At the rVV10 level, ZrNb3S8 (P-3m1) shows a bulk modulus of 46 GPa.

According to DFT (PBEsol), AgMg2GaO4 (I-42m) (+2.25% shear deformation between [001] and [100]) (remark: without LO-TO splitting) has a highest phonon wavenumber at q = 0 (without LO–TO splitting) of 630 cm^-1.

At the DFT (PBEsol) level, SrCaTe2 (P4/mmm) (remark: without LO-TO splitting) shows a highest phonon wavenumber at q = 0 (without LO–TO splitting) of 147 cm^-1.

At the SevenNet-0 (machine-learned potential) level, CdHfN2 (P3m1) shows a bulk modulus of 146 GPa.

At the PET-MAD-S 1.6 (machine-learned potential) level, RhBiSe (P213) (on the lattice of RhSbSe) shows a minimum optical phonon frequency ω_min at the Γ point (imaginary modes negative) of 78.56 cm^-1.

According to HSE06 hybrid DFT, Ge3C (P3m1) (-2.4% biaxial strain in (10-10), no Poisson relaxation) has a theoretical energy band gap of 0.0 eV.

At the WC level, Cd3Hg2Zn3S8 (P3m1) (remark: doubtful: it includes the strain energy of another functional's geometry) shows a formation energy per atom of -0.6 eV per atom.

At the DFT (PBEsol) level, ordered Sr0.75Ca1.25As (C2) shows a cell volume per atom of 28 A^3/atom.